Computed values

ordered W0.5Mo0.5Te2 [#35], 2D slab, 3 layers | rVV10 (remark: doubtful) | directionally averaged hole effective mass (harmonic mean): 2.145 m0
InRbSe2 [#12] | AK13 (remark: doubtful) | directionally averaged hole effective mass (harmonic mean): 0.824 m0
MgAlInSnO6 [R3] | PBEsol (remark: doubtful) | directionally averaged hole effective mass (harmonic mean): 1.702 m0
SbSeCl [R-3m], sheet, 5 layers | r²SCAN+D4 | directionally averaged hole effective mass (harmonic mean): 1.437 m0
Cd2Sn3S5 [#12] | MS-PBEl (remark: doubtful: the gap is so narrow that the bands may be inverted) | directionally averaged hole effective mass (harmonic mean): 0.200 m0
ordered In0.25Ga0.75Se [#8], 2D slab, 2 layers | LDA | directionally averaged hole effective mass (harmonic mean): 2.596 m0
AsSe2 [#12] | r²SCAN+D3(BJ) | directionally averaged hole effective mass (harmonic mean): 0.264 m0
ordered PbS0.25Se0.5Te0.25 [#123] | r2SCAN | directionally averaged hole effective mass (harmonic mean): 0.142 m0
CrRbSe2 [#164] | PBEsol | directionally averaged hole effective mass (harmonic mean): 2.199 m0 | largest on-site spin moment: 2.880 μB
Bi3Sr2Ba2LiO12 [#69] | HSE06 (remark: doubtful) | directionally averaged hole effective mass (harmonic mean): 1.382 m0
ordered In0.25Ga0.75Se0.75S0.25 [#6] | rVV10 | directionally averaged hole effective mass (harmonic mean): 0.121 m0 | isotropic shear modulus μ (Hill approximation): 16.67 GPa | E_VRH: 42.30 GPa | VRH Poisson's ratio: 0.269
GeBiTe3 [#162], 2D slab, 3 layers | LDA | directionally averaged hole effective mass (harmonic mean): 0.534 m0
Ga2MgSe3Te [#5] | vdW-DF-cx | directionally averaged hole effective mass (harmonic mean): 0.446 m0
Sn2WMo2S10 [Cm] | r²SCAN+D3(BJ)-ATM | directionally averaged hole effective mass (harmonic mean): 0.372 m0
ReMoS4 [#6], 2D slab, 2 layers | r²SCAN+D3(BJ)-ATM | directionally averaged hole effective mass (harmonic mean): 0.861 m0
Cs4TeSSe4 [Cm] | PBEsol | directionally averaged hole effective mass (harmonic mean): 1.800 m0
MgAs2O6 [#162] | PBEsol | directionally averaged hole effective mass (harmonic mean): 3.128 m0 | isotropic shear modulus μ (Hill approximation): 82.23 GPa | E_VRH: 206.9 GPa | elastic stiffness coefficient c11: 352.1 GPa | elastic stiffness coefficient c12: 136.9 GPa
Y3LaO6 [#8] | r2SCAN | directionally averaged hole effective mass (harmonic mean): 1.163 m0 | isotropic shear modulus μ (Hill approximation): 43.51 GPa | E_VRH: 117.9 GPa | mixing energy relative to La2O3 and Y2O3 in the P-3m1 structure: 18.97 meV atom⁻¹ | VRH Poisson's ratio: 0.355 | vL (polycrystal): 5.756 km s⁻¹
Au2CaGeS2Se2 [#5] | TM | directionally averaged hole effective mass (harmonic mean): 0.697 m0
ordered In0.6Al0.3Ga0.1P [#6] | PBEsol | directionally averaged hole effective mass (harmonic mean): 0.213 m0 | mixing energy relative to In3Al2P5 and In3Ga2P5 in the R3m structure: 0.312 meV atom⁻¹
Zn2Be2MgS5 [#160] | r2SCAN | directionally averaged hole effective mass (harmonic mean): 0.565 m0
BiSF [#62], 2D slab, 3 layers | r²SCAN+D3(BJ) | directionally averaged hole effective mass (harmonic mean): 5.494 m0
Ga2BP3 [#156] | GLLB-SC | directionally averaged hole effective mass (harmonic mean): 0.259 m0
Cu3Na3P2Se8 [#1] | PBEsol+D3 (remark: doubtful) | directionally averaged hole effective mass (harmonic mean): 1.081 m0